First-principles data

compound & system & functional & remark & result \\
\hline
clean m-HfO$_2$($\bar{1}$11) & C atom (in C2H6N; bonded to 3 H and N; one of 2 alike) of the adsorbed product of the step Sn(NMe2)4 → Sn(NMe2)3* + NMe2*, coverage 0.76 × 10¹⁴ cm⁻² & PBEsol ΔSCF on r2SCAN+rVV10 geometries & its lab check passed, but had no case like this; the product may have lower forms & core-level C 1s binding energy (from the vacuum level of the adsorbate-free surface, calibrated to one measured line) 289.99 eV \\
gaseous V(iPr)Cl3 & name: trichloro(isopropyl)vanadium & binary-encounter-Bethe (BEB) theory on G0W0 levels//ωB97X-D3(BJ) & not checked against measurements & total electron-impact ionization cross section at 10 eV 0.0280 Å²; total electron-impact ionization cross section at 12 eV 0.361 Å²; total electron-impact ionization cross section at 15 eV 2.94 Å²; total electron-impact ionization cross section at 20 eV 8.24 Å²; total electron-impact ionization cross section at 30 eV 15.5 Å²; total electron-impact ionization cross section at 50 eV 21.3 Å² \\
amorphous phase of In-Ga-Zn-O with 3:2:1 cation stoichiometry & Zn atom (with a share of the trapped electrons; neighbours O at 1.94, 2.04 and 2.21 Å; nearest metal Ga at 2.51 Å; 1.56 Å from the defect) at an O vacancy (charge 0; the missing O was bonded to 1 Ga and 3 Zn; nearest metals Zn at 1.6 Å, Ga at 1.7 Å, Zn at 2.3 Å, Zn at 2.5 Å and In at 3.2 Å) & r2SCAN ΔSCF & not checked against measurements; a learned potential made the glass & core-level Zn 2p binding-energy shift (relative to its element's mean in the defect-free film) -0.16 eV \\
amorphous-Al$_2$O$_3$/β-Ga$_2$O$_3$($\bar{2}$01) stack & O atom (bonded to 3 Al at 1.74 to 1.99 Å; 2.0 Å from the defect's centre; 4.1 Å into the amorphous Al2O3 from the interface) at an O vacancy (charge +2; 2.6 Å into the amorphous Al2O3 from the interface) in a stack & HSE06 ΔSCF & atoms' shifts narrowly missed their lab check; one small model of the interface; the glass has partly ordered; includes a wider rearrangement of the stack; includes this model's interface dipole & core-level O 1s binding-energy shift (relative to the mean line inside the β-Ga2O3 without the defect) 0.80 eV \\
Ag at the Mo(110)/Ti(0001) coincidence interface & interfacial solute density of one atom per 1.05 nm², 15:14 surface cells in coincidence at 0.4°, titanium layer strained by 1.4% and -0.6% & RPBE & not checked against measurements; an idealized interface, with no sites tried inside the Ti; the partner has distorted; a lower, rearranged form isn't counted & segregation energy from a substitutional site in bulk Mo (negative if bound) (most stable site) -0.68 eV \\
(101) surface of α-cristobalite SiO$_2$ with 4.9 Q³ silanols/nm² & band of the O-H stretch of hydrogen-bonded OH bonded to Si (one mode per cell) at the reacting site after the step O-H* + HfCp2Cl2 → O-Hf(C5H5)2Cl* + HCl, cell covering 1.6 square nanometres & r2SCAN+rVV10 & the product may have lower forms & mean length of the stretching bonds 0.973 Å; Cartesian force constant between the bond's two atoms (along the bond) 43.5 eV/Å²; hydrogen-bond length from H to Cl 2.21 Å \\
amorphous phase of In-Ga-Zn-O with 5:1:3 cation stoichiometry & O atom (bonded to 2 In and 1 Zn; 2.90 Å from the defect) at an O vacancy (charge 0; the missing O was bonded to 3 In and 1 Zn; nearest metals Zn at 1.7 Å, In at 2.0 Å, In at 2.2 Å, In at 2.8 Å and Zn at 3.0 Å) & r2SCAN & not checked against measurements; a learned potential made the glass; it may ionize in a larger cell; with the core hole its sign may differ & initial-state O 1s binding-energy shift (relative to its element's mean in the defect-free film) -0.20 eV; initial-state O 1s binding-energy shift (relative to the same atom without the defect) 0.10 eV \\
solid Hf2(acac)2(OiPr)6 & hypothetical molecular solid isotypic with the zirconium analogue, P$\bar{1}$, Z(primitive) = 1 & rev-vdW-DF2 & this method missed its lab check on differences between like compounds; melting and decomposition are ignored; this method overstates metal-organics' vapor pressures, on average over tenfold; this functional's sublimation energies depend on the pseudopotentials & log10 of the vapor pressure in Pa (25 °C) -6.3; log10 of the vapor pressure in Pa (100 °C) -0.5; log10 of the vapor pressure in Pa (150 °C) 2.2; log10 of the vapor pressure in Pa (200 °C) 4.3; sublimation temperature at a vapor pressure of 1 Torr 422 K \\
the reaction SiH3F* → SiH2F* + H* on Si-terminated HfSi(210) (axes b < c < a) & - & RPBE//rev-vdW-DF2 & not checked against measurements & reaction energy (each species adsorbed separately) 0.25 eV \\
gaseous Mn(CF3)(CO)5 & name: pentacarbonyl(trifluoromethyl)manganese & ωB97X-D3(BJ) & - & zero-point energy 1.567 eV \\
aqueous cleavage of the Si-O bond of Si(OH)3-OAs(OH)2 (a cluster model of arsenic-doped oxide) by HF with H3PO4 & 3 extra explicit H2O, [preassociated etchant] = 1 M, associative mechanism & ωB97M-V/SMD//B3LYP-D4 & this method missed its lab check & Gibbs energy of the reactant complex relative to the separated reactants (25 °C) 17.0 kJ/mol; Gibbs energy of the first transition state relative to the separated reactants (Si-F forms and H transfer, 25 °C) 52.3 kJ/mol; Gibbs energy of the first intermediate relative to the separated reactants (adduct, 25 °C) 22.8 kJ/mol; Gibbs energy of the second transition state relative to the separated reactants (H transfer, 25 °C) 28.4 kJ/mol; Gibbs energy of the second intermediate relative to the separated reactants (adduct, 25 °C) 24.1 kJ/mol; Gibbs energy of the third transition state relative to the separated reactants (Si-O breaks, 25 °C) 38.9 kJ/mol \\
amorphous phase of In-Ga-Zn-O with 1:1:4 cation stoichiometry & O atom (bonded to 1 In and 3 Zn; 3.34 Å from the defect) at an O vacancy with one H 4.2 Å away (charge -1; as H on metal; the missing O was bonded to 4 Zn; the metals nearest to the vacant site are Zn at 1.5 Å, Zn at 1.7 Å, In at 2.1 Å, Zn at 2.7 Å and Zn at 3.3 Å) & LAK on r2SCAN geometries & such values missed their lab check; a learned potential made the glass; it may ionize in a larger cell; metals trap two of the electrons, and in HSE06 such forms are almost never as stable as charge +1 & quadrupole coupling C_Q of ¹⁷O 2.78 MHz \\
protonolysis reaction SiCl$_2$(NH$_2$)$_2$(g) + NH$_3$(g) → SiCl(NH$_2$)$_3$(g) + HCl(g) & - & ωB97M-V//ωB97X-D3(BJ) & - & Eckart tunneling factor at the highest transition state (100 °C) 1; Eckart tunneling factor at the highest transition state (200 °C) 1; Eckart tunneling factor at the highest transition state (300 °C) 1; Eckart tunneling factor at the highest transition state (400 °C) 1 \\
Ir(acac)(CO)$_2$* → Ir(acac)(CO)* + CO* on Ir(211) with 4.4 Al per nm² preadsorbed & 1.82 nm² cell, acac: acetylacetonate & harmonic transition-state theory on optB88-vdW//rev-vdW-DF2 & the same calculation in rev-vdW-DF2 missed its lab check on clean surfaces' barriers; an adsorbed state may be short-lived; only an estimate, as no saddle converged; may be too fast, as any rise to the separated fragments isn't counted & log10 of the forward rate constant in s⁻¹ (200 °C) 1.2; log10 of the forward rate constant in s⁻¹ (300 °C) 3.0; log10 of the forward rate constant in s⁻¹ (400 °C) 4.3 \\
reaction Rh(EtCp)(chd)* → Rh(cyclo[C(CHCH3)CHCHCHCH])(chd)* + H* on Rh(211) precovered with 7.3 CO per nm² & 1.78 nm² cell, chd: 1,3-cyclohexadiene & optB88-vdW//rev-vdW-DF2 & the same calculation in rev-vdW-DF2 missed its lab check on clean surfaces' barriers; it binds differently on the clean surface & energy of the transition state less that on the clean surface, both relative to the gas 0.71 eV \\
Ti substituting for Al at the Σ11 (113)[1-10] symmetric tilt grain boundary in L12 Al3Sc & 1.81 solute atoms per nm² & r2SCAN & the functionals differ on the solute's moment & magnetic moment of the Ti solute 1.47 μB \\